Q: What does rVV10 give for half-Heusler LiInSi?
A: The volume is 20.9 Å³/atom.

Q: What does r2SCAN+D3(BJ) give for Na3AgBr4 (space group Pm-3m)?
A: The volume is 24.9 Å³/atom.